Relaxed structures from a DFT study of interstitial O near the interface of Al2O3 on Al0.25Ga0.75N(0001)

They can include metastable forms and reference structures, such as a clean host or a free molecule. Learned potentials proposed many of the starting structures, and made any amorphous part.

A periodic cell (Al71Ga56H4N75O80, charge +2), relaxed in r2SCAN:
286
Lattice="11.4785 0 0 -0.4415 11.47 0 -0.3357 -0.4538 23.5157" pbc="T T T"
N 3.497 0.911 0.025
N 8.718 2.415 0.141
N 2.528 4.036 0.094
N 10.944 4.815 0.106
N 7.845 5.519 0.067
N 0.796 10.103 0.051
N 0.336 1.696 0.168
N 4.711 6.309 0.204
N 6.923 8.605 0.19
N 3.952 9.339 0.242
N 6.563 0.158 0.265
N 1.735 7.105 0.283
N 10.043 7.861 0.332
N 9.123 10.931 0.329
Al 5.238 1.485 0.61
Ga 2.151 2.225 0.632
Ga 10.464 3.031 0.724
Ga 7.356 3.745 0.658
Ga 4.321 4.482 0.736
Ga 2.561 10.614 0.69
Ga 1.212 5.28 0.78
Ga 9.57 6.02 0.798
Ga 6.539 6.779 0.773
Al 3.488 7.59 0.843
Ga 0.352 8.369 0.848
Al 5.667 9.847 0.845
Ga 10.958 11.351 0.79
Al 8.295 0.731 0.86
Ga 8.666 9.105 0.894
N 5.269 1.434 2.537
N 2.123 2.214 2.639
N 8.255 0.691 2.749
N 10.507 2.989 2.693
N 7.404 3.751 2.676
N 4.309 4.5 2.718
N 6.515 6.812 2.739
N 3.396 7.583 2.742
N 5.65 9.908 2.747
N 2.552 10.685 2.679
N 10.956 11.385 2.75
N 1.23 5.328 2.752
N 9.61 6.033 2.762
N 0.394 8.334 2.801
N 8.719 9.103 2.819
Al 3.509 1.007 2.931
Al 6.518 0.193 3.297
Ga 0.347 1.714 3.308
Ga 8.727 2.489 3.328
Ga 5.649 3.212 3.259
Ga 2.536 4.004 3.296
Ga 7.831 5.522 3.34
Ga 4.747 6.297 3.339
Ga 10.94 4.765 3.363
Al 1.678 7.067 3.366
Ga 10.066 7.822 3.371
Ga 6.946 8.59 3.397
Ga 3.863 9.393 3.358
Ga 0.819 10.139 3.39
Ga 9.169 10.897 3.377
N 3.749 0.697 4.748
N 6.581 0.147 5.226
N 0.215 1.733 5.306
N 8.745 2.48 5.306
N 5.63 3.206 5.25
N 2.514 4.01 5.291
N 10.908 4.711 5.339
N 7.8 5.55 5.305
N 4.788 6.285 5.311
N 1.654 7.048 5.276
N 10.023 7.838 5.332
N 3.834 9.349 5.333
N 9.191 10.826 5.344
N 6.98 8.557 5.359
N 0.831 10.125 5.36
N 3.026 0.869 5.778
Ga 8.342 0.667 5.927
Ga 1.861 2.376 5.942
Al 10.434 2.985 5.947
Ga 7.417 3.761 5.91
Ga 4.307 4.495 5.889
Ga 1.18 5.3 5.95
Ga 9.588 6.034 5.92
Al 6.519 6.802 5.909
Ga 3.43 7.537 5.928
Ga 0.319 8.314 5.943
Al 8.725 9.078 5.931
Ga 5.63 9.843 5.927
Ga 11.386 -0.095 5.975
Ga 5.467 1.468 5.961
Al 2.521 10.441 6.086
N 5.141 1.424 7.846
N 4.242 4.453 7.83
N 6.519 6.791 7.8
N 8.748 9.091 7.83
N -0.04 -0.048 7.936
N 8.279 0.696 7.888
N 10.486 2.898 7.864
N 7.416 3.684 7.866
N 1.232 5.205 7.927
N 9.6 6 7.865
N 3.424 7.583 7.883
N 0.331 8.296 7.895
N 5.573 9.858 7.878
N 2.551 10.512 7.947
O 1.975 2.276 7.995
Ga 4.755 6.274 8.433
Ga 6.519 0.149 8.54
Al 8.728 2.44 8.481
Ga 5.618 3.235 8.471
Al 2.559 4.013 8.529
Ga 10.882 4.72 8.53
Ga 7.826 5.515 8.484
Ga 1.665 7.042 8.533
Ga 10.04 7.776 8.526
Ga 6.963 8.598 8.458
Al 3.876 9.306 8.541
Ga 9.188 10.867 8.522
Ga 3.455 0.799 8.559
Al 0.25 1.674 8.61
Ga 0.766 10.051 8.61
N 4.759 6.256 10.346
N 8.768 2.452 10.358
N 5.593 3.253 10.387
N 2.64 3.962 10.402
N 7.801 5.521 10.427
N 6.933 8.684 10.386
N 3.859 9.386 10.415
N 6.446 0.192 10.481
N 3.35 0.882 10.479
N 0.292 1.676 10.514
N 10.864 4.686 10.492
N 1.684 7.016 10.495
N 10.052 7.744 10.466
N 0.831 10.025 10.547
N 9.207 10.873 10.459
Ga 7.399 3.705 10.941
Ga 1.217 5.195 10.921
Al 4.379 4.548 11.017
Ga 6.495 6.85 10.987
Ga 3.487 7.57 11.014
Ga 8.74 9.092 11.028
Al 5.597 9.886 11.032
Ga 8.274 0.672 11.093
Ga 5.119 1.505 11.068
Ga 2.068 2.222 11.111
Al 10.44 2.928 11.081
Al 2.543 10.569 11.145
Ga -0.079 -0.203 11.235
Ga 9.525 6.001 11.202
Ga 0.323 8.233 11.186
H 8.296 0.653 12.623
O 1.177 4.989 12.737
O 6.598 7.34 12.741
O 7.328 3.344 12.759
O 4.75 4.759 12.76
O 3.877 7.463 12.802
O 9.07 8.949 12.839
O 5.342 9.907 12.761
O 4.711 2.026 12.857
O 10.395 2.974 12.89
O 2.591 10.788 12.921
O 1.857 2.422 13.002
O 8.999 6.095 13.021
O -0.254 10.725 13.019
O 0.236 7.862 13.067
Al 8.157 7.637 13.585
Al 5.686 3.38 13.651
Al 0.492 3.583 13.704
Al 5.324 8.287 13.73
Al 8.746 2.844 13.781
Al 3.998 6.019 13.832
Al 0.847 6.369 13.815
Al 4.165 10.736 13.861
Al 3.3 2.173 14.018
Al 10.57 9.176 13.991
Al 1.137 11.155 14.217
O 8.688 1.267 14.63
O -0.358 5.317 14.593
O 2.416 6.163 14.673
O 5.544 0.412 14.828
O 4.145 3.548 14.85
Al 9.341 5.694 14.817
O 6.969 8.559 14.772
O 5.111 6.767 14.939
O 4.239 9.302 14.884
O 3.095 0.685 15.009
O 9.623 7.594 14.991
O 0.439 0.799 15.084
O 6.697 2.912 15.093
O 9.032 3.945 15.076
O 0.748 9.638 15.129
O 9.471 10.189 15.141
Al 10.166 0.442 15.283
O 0.884 3.351 15.422
Al 7.047 1.083 15.456
O 7.534 5.854 15.522
Al 7.995 9.549 15.87
Al 6.52 7.23 16.034
Al 7.5 4.143 16.196
Al -0.105 4.746 16.348
Al 4.516 0.764 16.373
Al 2.361 6.365 16.44
O 7.261 11.018 16.434
Al 0.554 1.934 16.573
Al 4.347 3.876 16.597
Al 4.037 9.04 16.578
O 10.307 1.294 16.797
O 9.755 5.693 16.82
O 2.524 8.11 16.755
Al 0.995 9.116 16.785
O 0.731 6.176 16.854
Al 9.663 7.476 16.918
O 7.997 8.162 16.99
O 6.148 1.356 17.052
O 3.809 2.279 17.132
O 5.929 4.442 17.226
O 5.32 7.96 17.234
O 3.258 5.118 17.306
O 10.81 8.791 17.306
O 3.956 10.673 17.311
O -0.201 3.423 17.566
O 8.485 3.716 17.682
Al 7.156 0.309 17.955
O 1.518 1.344 18.013
Al 9.603 2.397 17.967
O 1.574 9.821 18.369
Al 9.08 5.261 18.564
O 8.481 1.124 18.67
Al 3.254 2.245 18.81
O 9.732 7.123 18.867
Al 5.889 4.567 19.048
Al 5.074 7.596 18.954
Al 10.275 9.221 18.976
Al 1.518 -0.074 19.106
O 5.899 10.719 19.105
O 2.104 3.604 19.242
Al 2.926 5.237 19.245
O 8.681 10.033 19.212
Al 4.087 10.583 19.221
O -0.632 10.933 19.186
Al 0.274 3.368 19.347
O 4.648 5.935 19.307
O 1.681 6.575 19.349
O 3.748 8.744 19.282
O 3.401 0.54 19.484
O 10.553 2.071 19.493
O 4.783 3.211 19.522
O 10.638 4.851 19.519
Al 1.948 8.377 19.523
Al 9.845 0.4 19.567
O 7.525 5.148 19.571
Al -0.179 6.588 19.699
Al 7.108 9.614 19.726
O 6.505 8.018 19.812
O 0.12 8.445 19.956
O 1.579 -0.332 21.025
O 6.702 1.995 21.208
O 0.533 3.526 21.228
O 3.038 5.07 21.173
O 3.985 10.547 21.201
O 9.293 0.536 21.297
O 2.046 8.595 21.348
O 3.402 2.219 21.431
Al 5.224 2.874 21.386
O 5.793 4.697 21.413
Al 3.183 0.394 21.517
O 8.92 3.779 21.47
Al 7.586 5.065 21.496
O 10.827 6.306 21.467
O 7.23 9.687 21.501
O 8.023 6.854 21.61
O 4.829 7.57 21.6
O 10.018 9.207 21.622
Al 0.465 9.523 21.606
Al 8.324 2.046 21.748
Al 2.234 3.579 21.715
Al 10.581 4.481 21.689
Al 6.628 8.001 21.75
Al 4.469 5.829 21.843
Al 3.674 8.928 21.882
Al 9.631 7.472 22.014
Al 8.746 10.403 22.021
H -0.038 1.209 22.662
H 6.295 -0.365 22.758
H 1.367 6.68 22.777
N 5.253 2.767 23.513

A periodic cell (Al71Ga56H4N75O80), relaxed in r2SCAN:
286
Lattice="11.4785 0 0 -0.4415 11.47 0 -0.3357 -0.4538 23.5157" pbc="T T T"
N 3.486 0.891 0.012
N 5.573 3.18 0.031
N 8.714 2.402 0.141
N 2.524 4.006 0.118
N 10.94 4.803 0.097
N 7.838 5.499 0.062
N 0.798 10.097 0.052
N 0.349 1.689 0.187
N 4.708 6.297 0.192
N 6.916 8.598 0.181
N 6.53 0.169 0.311
N 1.731 7.091 0.264
N 10.036 7.85 0.319
N 3.945 9.335 0.251
N 9.106 10.926 0.322
Al 5.169 1.463 0.722
Ga 2.175 2.184 0.715
Ga 10.465 3.016 0.73
Ga 7.343 3.724 0.681
Ga 4.321 4.471 0.752
Ga 1.209 5.266 0.784
Ga 9.565 6.006 0.802
Ga 6.535 6.768 0.774
Al 3.483 7.578 0.835
Ga 0.349 8.361 0.843
Ga 2.56 10.628 0.753
Ga 10.95 11.342 0.791
Al 8.277 0.725 0.873
Ga 8.662 9.097 0.893
Al 5.662 9.842 0.856
N 5.163 1.396 2.669
N 2.143 2.178 2.694
N 10.498 2.983 2.681
N 7.386 3.731 2.682
N 4.316 4.498 2.709
N 1.222 5.323 2.735
N 6.518 6.804 2.729
N 3.392 7.564 2.722
N 5.656 9.898 2.742
N 2.547 10.674 2.716
N 10.94 11.371 2.731
N 8.231 0.689 2.753
N 9.603 6.021 2.757
N 0.386 8.319 2.783
N 8.718 9.095 2.809
Al 6.496 0.187 3.337
Al 3.435 0.936 3.325
Ga 0.338 1.704 3.317
Ga 8.724 2.482 3.346
Ga 5.628 3.197 3.315
Ga 2.539 4.005 3.301
Ga 4.748 6.29 3.341
Ga 3.866 9.367 3.339
Ga 10.94 4.753 3.369
Ga 7.824 5.505 3.352
Al 1.674 7.059 3.361
Ga 10.064 7.812 3.375
Ga 6.947 8.583 3.399
Ga 0.802 10.125 3.39
Ga 9.156 10.896 3.381
N 6.514 0.179 5.241
N 2.536 4.027 5.243
N 3.393 0.901 5.259
N 0.277 1.727 5.26
N 8.769 2.482 5.305
N 5.631 3.209 5.279
N 10.92 4.71 5.332
N 7.805 5.543 5.307
N 4.796 6.318 5.299
N 1.659 7.062 5.258
N 10.034 7.843 5.328
N 3.844 9.387 5.29
N 0.827 10.142 5.34
N 9.166 10.841 5.334
N 6.989 8.562 5.351
Ga 2.073 2.231 5.809
Ga 11.383 -0.067 5.944
Ga 8.284 0.685 5.915
Ga 5.168 1.426 5.904
Al 10.489 2.963 5.948
Ga 7.403 3.734 5.918
Ga 4.312 4.512 5.873
Ga 1.208 5.288 5.93
Ga 9.6 6.03 5.916
Al 6.53 6.807 5.903
Ga 3.428 7.579 5.904
Ga 0.342 8.345 5.935
Al 8.734 9.09 5.923
Ga 5.635 9.865 5.913
Al 2.557 10.624 5.928
N 1.799 2.635 7.674
N 4.284 4.502 7.819
N 6.544 6.806 7.792
N 8.759 9.1 7.82
N 2.616 10.501 7.826
N -0.062 -0.032 7.899
N 8.304 0.705 7.878
N 5.199 1.419 7.864
N 10.431 2.923 7.862
N 7.41 3.698 7.875
N 1.215 5.333 7.906
N 9.609 6.022 7.859
N 3.446 7.581 7.859
N 0.34 8.36 7.886
N 5.601 9.86 7.869
Ga 4.783 6.288 8.413
Ga 6.983 8.606 8.443
Ga 6.566 0.165 8.513
Al 8.72 2.455 8.474
Ga 5.611 3.226 8.459
Al 2.56 4.138 8.456
Ga 10.898 4.727 8.497
Ga 7.841 5.518 8.467
Ga 1.665 7.109 8.511
Ga 10.062 7.798 8.503
Al 3.893 9.291 8.479
Ga 0.816 10.131 8.544
Ga 9.211 10.881 8.491
Al 0.275 1.71 8.56
Ga 3.685 0.616 8.688
O 2.13 1.579 8.652
N 4.778 6.253 10.333
N 8.766 2.462 10.361
N 5.606 3.246 10.396
N 2.651 3.971 10.355
N 7.818 5.528 10.419
N 6.952 8.678 10.378
N 3.877 9.368 10.379
N 9.232 10.869 10.439
N 6.501 0.177 10.477
N 0.26 1.686 10.534
N 10.873 4.695 10.477
N 1.696 7.023 10.488
N 10.071 7.755 10.452
N 0.87 10.051 10.514
N 3.486 0.787 10.626
Ga 7.407 3.714 10.931
Ga 1.23 5.187 10.894
Ga 2.11 2.169 10.975
Al 4.38 4.54 10.988
Ga 6.51 6.849 10.965
Ga 3.503 7.558 10.988
Ga 8.759 9.099 11.001
Al 5.613 9.882 11.004
Ga 8.314 0.668 11.075
Ga 5.198 1.492 11.116
Al 10.445 2.936 11.065
Ga -0.054 -0.179 11.198
Ga 9.545 6.009 11.176
Ga 0.344 8.257 11.15
Al 2.577 10.527 11.19
H 8.345 0.667 12.609
O 4.741 4.756 12.745
O 1.169 4.98 12.727
O 6.598 7.328 12.731
O 5.335 9.885 12.742
O 7.351 3.378 12.77
O 3.87 7.45 12.793
O 9.066 8.956 12.825
O 4.784 2.029 12.902
O 10.412 2.984 12.889
O 1.907 2.412 12.955
O 9.007 6.106 13.01
O -0.244 10.718 12.998
O 2.585 10.706 12.977
O 0.236 7.873 13.05
Al 5.709 3.411 13.649
Al 0.554 3.518 13.646
Al 8.156 7.642 13.561
Al 5.319 8.261 13.709
Al 8.775 2.858 13.766
Al 3.981 6.002 13.822
Al 0.838 6.368 13.786
Al 4.178 10.702 13.862
Al 3.333 2.18 13.989
Al 10.571 9.187 13.954
Al 1.144 11.148 14.2
O 8.687 1.284 14.63
O -0.365 5.385 14.619
O 2.398 6.165 14.671
O 5.551 0.378 14.835
O 4.141 3.578 14.847
Al 9.337 5.708 14.802
O 6.962 8.55 14.761
O 5.106 6.745 14.926
O 4.255 9.274 14.888
O 3.099 0.711 15.007
O 9.591 7.608 14.992
O 0.438 0.806 15.053
O 6.686 2.918 15.107
O 9.039 3.954 15.075
O 0.741 9.649 15.137
O 9.47 10.193 15.119
Al 10.166 0.444 15.26
Al 7.044 1.086 15.446
O 0.865 3.355 15.39
O 7.528 5.848 15.525
Al 7.998 9.541 15.848
Al 6.508 7.224 16.02
Al 7.506 4.141 16.197
Al -0.118 4.743 16.328
Al 4.509 0.759 16.362
Al 2.345 6.35 16.439
O 7.27 11.011 16.419
Al 0.557 1.931 16.548
Al 4.356 3.88 16.593
Al 4.026 9.023 16.578
O 2.506 8.099 16.749
O 10.313 1.278 16.783
O 9.742 5.699 16.831
Al 0.986 9.118 16.785
O 0.739 6.126 16.92
Al 9.642 7.478 16.916
O 6.148 1.342 17.048
O 7.98 8.17 16.991
O 3.82 2.281 17.13
O 5.935 4.436 17.24
O 5.307 7.936 17.23
O 3.274 5.126 17.305
O 10.803 8.78 17.307
O 3.948 10.663 17.302
O -0.207 3.409 17.544
O 8.489 3.704 17.68
Al 7.162 0.294 17.941
O 1.513 1.325 17.986
Al 9.613 2.386 17.952
O 1.57 9.814 18.368
Al 9.077 5.253 18.564
O 8.486 1.114 18.656
Al 3.268 2.241 18.809
O 9.723 7.127 18.877
Al 5.066 7.581 18.953
Al 10.27 9.207 18.983
Al 1.517 -0.077 19.1
Al 5.889 4.55 19.062
O 5.897 10.709 19.092
O 2.102 3.594 19.208
Al 2.922 5.224 19.247
O 8.676 10.025 19.206
Al 4.081 10.577 19.218
O -0.635 10.923 19.183
Al 0.278 3.365 19.33
O 4.646 5.921 19.323
O 3.744 8.736 19.262
O 1.69 6.568 19.37
O 3.397 0.534 19.47
O 10.561 2.062 19.48
O 4.784 3.194 19.529
O 10.642 4.843 19.5
Al 1.947 8.372 19.526
Al 9.845 0.393 19.562
O 7.526 5.133 19.577
Al -0.178 6.578 19.689
Al 7.103 9.603 19.719
O 6.499 8.008 19.806
O 0.122 8.435 19.954
O 1.578 -0.337 21.018
O 6.701 1.985 21.21
O 0.54 3.524 21.215
O 3.034 5.039 21.175
O 3.981 10.537 21.191
O 9.287 0.529 21.288
O 2.047 8.596 21.346
O 3.396 2.207 21.428
Al 5.217 2.85 21.414
O 5.788 4.675 21.416
Al 3.176 0.382 21.546
O 8.922 3.765 21.462
Al 7.583 5.049 21.511
O 10.816 6.293 21.454
O 7.223 9.68 21.492
O 8.013 6.845 21.605
O 4.817 7.564 21.592
O 10.011 9.2 21.611
Al 0.469 9.522 21.62
Al 10.582 4.467 21.694
Al 8.32 2.036 21.759
Al 2.229 3.556 21.751
Al 4.462 5.815 21.838
Al 6.619 7.994 21.753
Al 3.668 8.928 21.903
Al 9.624 7.461 22.007
Al 8.736 10.397 22.02
H 0.012 1.213 22.68
H 6.221 -0.302 22.801
H 1.361 6.665 22.759

A periodic cell (Al71Ga56H4N75O80, charge +1, net moment 1 μB), relaxed in r2SCAN:
286
Lattice="11.4785 0 0 -0.4415 11.47 0 -0.3357 -0.4538 23.5157" pbc="T T T"
N 3.499 0.891 0.018
N 5.585 3.192 0.021
N 8.726 2.405 0.142
N 2.529 4.005 0.124
N 10.947 4.805 0.106
N 7.845 5.503 0.064
N 0.802 10.094 0.052
N 0.36 1.69 0.202
N 4.714 6.293 0.202
N 6.927 8.594 0.184
N 3.956 9.325 0.242
N 6.556 0.156 0.29
N 1.738 7.088 0.276
N 10.043 7.85 0.325
N 9.126 10.924 0.325
Al 5.209 1.462 0.674
Ga 2.185 2.187 0.709
Ga 10.473 3.019 0.735
Ga 7.354 3.729 0.67
Ga 2.57 10.61 0.726
Ga 4.326 4.468 0.754
Ga 1.215 5.265 0.792
Ga 9.57 6.009 0.801
Ga 6.541 6.768 0.775
Al 3.491 7.576 0.841
Ga 0.356 8.359 0.844
Al 5.669 9.835 0.85
Ga 10.964 11.342 0.798
Al 8.298 0.723 0.864
Ga 8.67 9.098 0.895
N 5.232 1.399 2.609
N 8.265 0.686 2.746
N 2.16 2.172 2.723
N 10.509 2.986 2.696
N 7.398 3.738 2.678
N 4.311 4.49 2.725
N 6.518 6.803 2.736
N 3.398 7.559 2.733
N 5.661 9.891 2.743
N 2.562 10.657 2.686
N 1.229 5.317 2.753
N 9.607 6.026 2.761
N 0.394 8.321 2.789
N 8.726 9.099 2.816
N 10.962 11.381 2.751
Al 3.508 0.928 3.18
Al 6.536 0.174 3.311
Ga 0.347 1.711 3.331
Ga 8.727 2.483 3.336
Ga 5.643 3.196 3.288
Ga 2.54 3.998 3.316
Ga 7.829 5.511 3.347
Ga 4.751 6.285 3.348
Ga 10.939 4.761 3.371
Al 1.68 7.061 3.365
Ga 10.07 7.817 3.374
Ga 6.955 8.58 3.401
Ga 3.872 9.361 3.356
Ga 0.825 10.126 3.387
Ga 9.179 10.894 3.387
N 3.754 0.678 5.04
N 6.61 0.137 5.221
N 0.176 1.769 5.307
N 8.729 2.489 5.305
N 5.631 3.217 5.262
N 2.502 4.079 5.295
N 10.901 4.727 5.344
N 7.802 5.552 5.308
N 4.795 6.287 5.313
N 1.654 7.073 5.27
N 10.034 7.848 5.331
N 3.855 9.323 5.316
N 0.846 10.137 5.34
N 9.211 10.837 5.349
N 6.998 8.553 5.357
Ga 8.337 0.67 5.924
Ga 5.371 1.426 5.885
Ga 7.394 3.758 5.913
Ga 4.308 4.497 5.895
Ga 9.584 6.05 5.921
Al 6.523 6.805 5.909
Ga 3.435 7.546 5.925
Ga 0.336 8.351 5.935
Al 8.738 9.091 5.928
Ga 5.639 9.845 5.912
Ga -0.06 -0.071 5.967
N 2.852 1.004 6.033
Ga 1.792 2.486 5.963
Al 10.403 3.004 5.952
Ga 1.168 5.346 5.956
Al 2.573 10.552 5.99
N 5.164 1.431 7.821
N 4.234 4.46 7.836
N 6.522 6.798 7.8
N 8.756 9.103 7.828
N -0.028 -0.025 7.932
N 8.289 0.704 7.888
N 10.466 2.921 7.868
N 7.413 3.698 7.871
N 1.222 5.24 7.933
N 9.597 6.018 7.867
N 3.431 7.579 7.882
N 0.333 8.315 7.889
N 5.587 9.859 7.866
N 2.581 10.489 7.896
O 1.904 2.366 8.049
Ga 3.438 0.815 8.441
Ga 5.612 3.226 8.45
Ga 4.757 6.275 8.429
Ga 6.969 8.609 8.449
Ga 6.514 0.164 8.513
Al 8.718 2.451 8.478
Al 2.546 4.044 8.54
Ga 10.877 4.737 8.528
Ga 7.825 5.522 8.48
Ga 1.667 7.068 8.528
Ga 10.048 7.793 8.519
Al 3.885 9.31 8.514
Ga 9.2 10.882 8.509
Al 0.239 1.702 8.611
Ga 0.798 10.075 8.571
N 4.762 6.267 10.346
N 3.341 0.896 10.414
N 8.763 2.462 10.358
N 5.589 3.264 10.377
N 2.64 3.987 10.414
N 7.802 5.531 10.427
N 6.938 8.692 10.381
N 3.864 9.395 10.398
N 6.446 0.199 10.465
N 0.281 1.688 10.519
N 10.862 4.697 10.494
N 1.685 7.031 10.496
N 10.056 7.756 10.464
N 0.837 10.041 10.523
N 9.21 10.882 10.452
Ga 7.392 3.712 10.931
Ga 1.214 5.211 10.92
Ga 5.104 1.508 11.023
Al 4.38 4.558 11.011
Ga 6.497 6.861 10.976
Ga 3.49 7.585 11.002
Ga 8.743 9.104 11.017
Al 5.599 9.898 11.014
Ga 8.268 0.678 11.079
Ga 2.071 2.228 11.078
Al 10.435 2.938 11.077
Al 2.549 10.594 11.104
Ga -0.074 -0.193 11.215
Ga 9.526 6.012 11.194
Ga 0.329 8.254 11.172
H 8.294 0.661 12.611
O 1.167 4.991 12.738
O 6.597 7.344 12.737
O 5.345 9.909 12.749
O 4.712 2.02 12.835
O 7.327 3.353 12.755
O 4.745 4.761 12.762
O 3.875 7.473 12.796
O 9.068 8.956 12.834
O 10.393 2.979 12.89
O 2.596 10.805 12.891
O 1.86 2.42 12.987
O 8.998 6.102 13.019
O -0.251 10.724 13.005
O 0.234 7.869 13.063
Al 5.684 3.374 13.637
Al 8.155 7.643 13.574
Al 0.501 3.572 13.69
Al 5.323 8.293 13.717
Al 8.744 2.849 13.773
Al 3.995 6.029 13.821
Al 0.84 6.373 13.809
Al 4.164 10.742 13.841
Al 3.306 2.162 13.993
Al 10.571 9.182 13.974
Al 1.139 11.157 14.198
O 8.689 1.271 14.626
O -0.363 5.335 14.601
O 2.412 6.166 14.668
O 5.544 0.412 14.819
O 4.146 3.529 14.844
Al 9.336 5.699 14.812
O 6.967 8.561 14.767
O 5.106 6.774 14.933
O 4.237 9.31 14.873
O 3.097 0.679 14.995
O 9.612 7.599 14.992
O 0.44 0.804 15.068
O 6.696 2.91 15.087
O 9.029 3.949 15.07
O 0.752 9.646 15.125
O 9.475 10.191 15.133
Al 10.168 0.445 15.27
Al 7.047 1.082 15.448
O 0.876 3.353 15.413
O 7.528 5.852 15.528
Al 8.001 9.547 15.862
Al 6.516 7.233 16.026
Al 7.497 4.139 16.192
Al -0.109 4.744 16.343
Al 4.515 0.759 16.363
Al 2.36 6.358 16.436
O 7.263 11.015 16.424
Al 0.556 1.931 16.564
Al 4.346 3.865 16.589
Al 4.034 9.036 16.566
O 2.52 8.106 16.745
O 10.31 1.287 16.789
O 9.751 5.693 16.822
Al 0.995 9.118 16.78
O 0.736 6.16 16.87
Al 9.657 7.476 16.917
O 6.149 1.349 17.046
O 7.993 8.166 16.989
O 3.81 2.27 17.13
O 5.928 4.427 17.226
O 5.316 7.954 17.23
O 3.265 5.114 17.297
O 10.811 8.786 17.303
O 3.955 10.668 17.304
O -0.204 3.415 17.558
O 8.486 3.708 17.676
Al 7.158 0.302 17.947
O 1.514 1.33 18.002
Al 9.608 2.391 17.96
O 1.575 9.815 18.366
Al 9.079 5.253 18.562
O 8.484 1.117 18.662
Al 3.261 2.237 18.81
O 9.73 7.121 18.867
Al 5.889 4.552 19.049
Al 5.07 7.586 18.95
Al 10.277 9.213 18.978
Al 1.521 -0.08 19.105
O 5.9 10.712 19.099
O 2.104 3.595 19.219
Al 2.925 5.224 19.247
O 8.68 10.026 19.206
Al 4.085 10.576 19.22
O -0.631 10.926 19.185
Al 0.278 3.364 19.342
O 4.647 5.923 19.307
O 3.747 8.736 19.272
O 1.688 6.565 19.355
O 3.4 0.533 19.477
O 10.557 2.065 19.487
O 4.784 3.196 19.524
O 10.642 4.845 19.508
Al 1.949 8.369 19.523
Al 9.847 0.394 19.564
O 7.525 5.134 19.571
Al -0.177 6.579 19.695
Al 7.108 9.607 19.722
O 6.502 8.011 19.806
O 0.123 8.435 19.951
O 1.581 -0.34 21.023
O 6.707 1.989 21.211
O 0.542 3.522 21.225
O 3.038 5.044 21.178
O 3.985 10.535 21.195
O 9.293 0.528 21.292
O 2.049 8.587 21.345
O 3.402 2.208 21.432
Al 5.223 2.856 21.401
O 5.792 4.679 21.415
Al 3.182 0.381 21.539
O 8.926 3.77 21.467
Al 7.587 5.051 21.503
O 10.825 6.295 21.461
O 7.233 9.677 21.496
O 8.021 6.843 21.603
O 4.827 7.556 21.594
O 10.019 9.197 21.613
Al 0.471 9.517 21.616
Al 2.235 3.558 21.749
Al 10.586 4.471 21.697
Al 6.627 7.991 21.75
Al 8.329 2.038 21.755
Al 4.468 5.813 21.846
Al 3.674 8.919 21.891
Al 9.63 7.461 22.011
Al 8.748 10.394 22.02
H 0.02 1.214 22.695
H 6.266 -0.341 22.781
H 1.369 6.659 22.77
